Relaxed structures from a DFT study of Al substituting for Co at the coincidence interface of B20 CoSi(001) with O-terminated α-quartz SiO2(0001)

They can include metastable forms and reference structures, such as a clean host or a free molecule. Learned potentials proposed many of the starting structures, and made any amorphous part.

A slab (Co81O84Si116, net moment 17.3 μB), relaxed in r2SCAN with the first 53 atoms held:
281
Lattice="8.7644 0 0 -4.3822 17.5288 0 0 0 35.24" pbc="T T F"
Si 1.779 1.91 15.223
Si 1.935 6.838 15.227
Si 5.923 9.866 15.174
Si 1.665 12.05 15.224
Si -2.712 14.77 15.237
Si 5.79 0.029 15.268
Si 5.902 5.007 15.296
O 5.599 11.293 15.894
O 2.257 5.487 15.989
O 2.32 0.68 16.086
O -2.026 13.551 16.119
O 5.605 1.396 16.151
O 0.958 2.953 16.174
O -3.425 15.816 16.23
O 1.158 16.252 16.186
O 5.63 6.295 16.271
O 6.083 8.739 16.335
O 1.351 13.187 16.349
O 1.503 8 16.36
O 1.635 10.843 16.373
O 6.093 3.86 16.478
Si -2.283 12.115 17.011
Si 5.41 2.585 17.376
Si 5.689 7.503 17.513
Co 2.191 9.478 17.699
Si 1.246 11.928 17.727
Si 1.324 3.064 17.773
Si 1.353 16.142 17.834
Si -3.097 16.15 17.826
Co 2.169 0.791 17.932
Co 6.529 5.221 17.875
Co 2.159 5.287 17.875
Si 1.224 7.343 17.906
Co -2.199 9.685 18.043
Co 2.145 14.01 18.05
Co 6.538 0.801 18.093
Co -2.212 14.024 18.121
Si -0.047 0.686 18.599
Si -0.047 5.081 18.567
Si -0.059 9.455 18.641
Si 4.325 13.792 18.649
Co 3.506 2.916 18.703
Si 4.292 5.077 18.677
Si 4.324 9.534 18.676
Co -0.844 11.763 18.687
Si 4.316 0.619 18.761
Co 7.871 2.94 18.836
Co -0.959 7.318 18.767
Co 3.523 7.393 18.766
Si -0.055 13.936 18.759
Co 3.342 11.687 18.855
Co -0.933 16.084 18.909
Co 3.48 16.097 18.883
O 3.845 3.488 6.538
O -0.763 5.769 6.505
O 3.687 8.125 6.611
O -0.451 11.109 6.557
O -0.424 16.077 6.577
O 7.139 1.266 6.73
O 3.519 12.853 6.784
O 6.395 2.263 7.749
O 1.087 4.449 7.751
O 1.147 9.532 7.791
O 1.082 14.442 7.926
O 2.403 15.056 7.935
O 2.387 5.027 8.036
Si -0.184 5.532 7.993
Si 3.531 3.784 8.101
Si 3.53 8.798 8.071
O 2.454 10.095 8.08
Si -0.076 10.658 8.059
Si 3.465 13.76 8.114
Si -0.102 15.623 8.088
Si 7.647 1.363 8.267
O 4.85 14.476 8.536
O 0.297 2 8.615
O 4.865 9.467 8.676
O 0.43 6.813 8.755
O -1.315 9.95 8.807
O -1.336 14.916 8.846
O 2.892 2.533 8.913
O 4.758 4.417 8.934
O 7.415 4.907 8.925
O 0.467 11.817 9.04
O 0.446 16.806 9.047
O 3.003 7.639 9.074
O 7.359 0.179 9.311
O 2.984 12.824 9.345
Si -2.715 14.598 9.605
Si 1.507 2.199 9.672
Si 6.141 9.564 9.65
Si 6.115 4.526 9.796
Si 1.614 7.199 9.771
Si 1.657 12.227 10.036
Si 1.663 17.11 10.049
O 6.433 8.152 10.386
O -2.515 13.22 10.432
O 1.641 0.839 10.511
O 6.429 3.107 10.526
O 1.102 8.458 10.647
O 1.171 3.408 10.69
O -3.089 15.753 10.669
O 1.899 5.974 10.784
O 5.81 10.653 10.806
O 2.121 15.773 10.826
O 2.116 10.936 10.895
O 5.868 5.64 10.95
O 5.53 0.689 11.115
O 1.069 13.341 11.063
Si -2.838 12.089 11.519
Si -2.984 17.124 11.495
Si 1.472 4.675 11.627
Si 6.085 7.114 11.561
Si 1.506 9.649 11.633
Si 5.979 2.114 11.723
Si 1.544 14.668 11.845
O 4.733 7.597 12.312
O 4.551 12.431 12.31
O 0.129 10.05 12.372
O 4.407 17.283 12.362
O 4.73 2.749 12.514
O 0.102 4.94 12.45
O -1.695 17.085 12.466
O 2.692 4.417 12.649
O -1.657 12.008 12.642
O 0.271 15.275 12.616
O 7.236 1.896 12.723
O -1.485 7.052 12.669
O 2.62 9.188 12.701
O 2.717 14.289 12.895
Si 8.18 0.796 13.449
Si 3.839 8.402 13.371
Si -0.637 11.012 13.387
Si -0.651 16.327 13.415
Si 3.779 3.596 13.491
Si -0.538 6.009 13.468
Si 3.831 13.283 13.467
O 0.698 1.521 14.087
O 0.284 17.456 14.11
O 0.655 6.791 14.222
O 4.75 9.492 14.162
O 0.442 11.906 14.204
O 4.721 4.651 14.303
O 4.941 14.138 14.267
O -1.427 10.052 14.434
O 3.053 2.633 14.54
O 3.241 7.38 14.456
O 3.068 12.245 14.478
O -1.494 15.451 14.475
O 7.267 0.054 14.585
O 7.304 5.21 14.551
Co 1.252 2.034 20.023
Si 6.476 4.248 20.008
Si 2.147 4.277 20.017
Co 5.619 6.395 20.034
Si 2.136 8.648 20.029
Co 1.223 10.751 19.994
Co 5.621 2.05 20.086
Co 1.255 6.404 20.056
Si 6.481 8.627 20.069
Co 5.625 10.806 20.118
Si -2.287 12.989 20.098
Si 2.11 13.036 20.115
Co -3.168 15.181 20.121
Si -2.28 17.413 20.116
Si 2.131 17.414 20.125
Co 1.239 15.19 20.169
Si 3.477 2.074 20.885
Si 7.874 2.07 20.901
Co 4.373 4.194 20.947
Si -0.892 6.439 20.86
Si 3.491 6.447 20.877
Si -0.913 10.83 20.863
Si 3.488 10.824 20.914
Si 3.489 15.205 20.947
Co 0.023 4.188 20.967
Co 0.009 8.587 20.969
Co 4.385 8.581 20.978
Co 0.008 12.946 20.999
Co 4.361 12.95 21.035
Si -0.916 15.204 20.968
Co 0.01 17.353 21.042
Co 4.374 17.357 21.031
Co 2.178 5.114 22.217
Co 6.565 5.114 22.182
Co -2.211 9.5 22.23
Co 2.18 9.522 22.214
Co 2.164 0.758 22.251
Co 6.571 0.762 22.27
Si 1.308 2.881 22.302
Si 5.667 2.892 22.29
Si 1.31 7.249 22.268
Si 5.694 7.25 22.278
Si 1.29 11.634 22.313
Si 5.701 11.643 22.337
Co -2.22 13.878 22.27
Co 2.192 13.883 22.28
Si -3.094 16.021 22.341
Si 1.296 16.032 22.37
Si -0.074 5.085 23.086
Si 4.312 5.069 23.092
Co -0.94 7.315 23.128
Co 3.451 7.301 23.131
Si 4.329 9.45 23.123
Si -0.091 9.471 23.101
Si -0.077 13.842 23.131
Si -0.072 0.694 23.164
Si 4.271 0.692 23.172
Co 3.437 2.93 23.17
Co 7.79 2.953 23.154
Co -0.932 11.683 23.183
Co 3.419 11.704 23.19
Si 4.324 13.833 23.172
Co -0.973 16.106 23.182
Co 3.423 16.078 23.206
Co 5.601 2.012 24.413
Co 1.247 6.378 24.406
Co 5.635 6.376 24.412
Si 2.156 8.604 24.438
Co 1.282 10.722 24.421
Co 1.235 2.017 24.457
Si 2.12 4.236 24.495
Si 6.509 4.263 24.527
Si 6.525 8.621 24.512
Co 5.638 10.759 24.471
Co 1.294 15.13 24.469
Co -3.155 15.155 24.49
Si -2.239 12.995 24.571
Si 2.14 12.964 24.634
Si -2.289 17.381 24.614
Si 2.1 17.386 24.602
Si -0.933 15.155 25.202
Si 3.469 2.075 25.344
Si 7.873 2.109 25.301
Co -0.01 4.24 25.332
Co 4.376 4.221 25.341
Si 3.526 6.439 25.311
Si -0.873 6.461 25.309
Co 4.401 8.543 25.34
Co -0.001 8.604 25.291
Co -0.035 13.04 25.322
Si 3.516 10.824 25.357
Si -0.789 10.868 25.437
Co 4.409 12.943 25.4
Si 3.522 15.116 25.408
Co 4.306 17.385 25.366
Co -0.034 17.351 25.455
Co 2.244 9.432 26.542
Co 6.477 1 26.637
Co 2.173 5.157 26.578
Co 6.558 5.204 26.616
Si 1.31 7.335 26.617
Co -2.173 9.514 26.616
Co 2.138 0.795 26.705
Co 2.158 13.722 26.846
Co -2.207 13.922 26.773
Co 2.2 16.276 26.793
Si 1.249 2.964 26.89
Si 5.668 7.298 26.944
Co 1.133 11.484 26.861
Si 5.733 11.61 26.937
Si 5.626 3.084 27.015
Co 0.211 15.159 27.09
Co -3.92 16.029 27.329
Si -0.124 0.848 27.443
Co 7.836 3.015 27.449
Si -1.641 16.284 27.387
Si 4.362 0.894 27.501
Co 3.43 3.018 27.474
Si 4.304 5.169 27.529
Co 3.415 7.303 27.489
Co -0.831 7.356 27.491
Si 4.374 9.432 27.524
Si -0.042 9.504 27.526
Co 3.488 11.563 27.497
Si -0.074 5.095 27.585
Si -0.268 13.034 27.609
Si 4.428 13.633 27.632
Si 2.879 15.207 28.612
Si 1.583 6.373 28.744
Si 1.988 10.357 28.739
